Simulation summary

K₂ZnGeO₄ in Pca2₁; HSE06; V/N 15 A^3/atom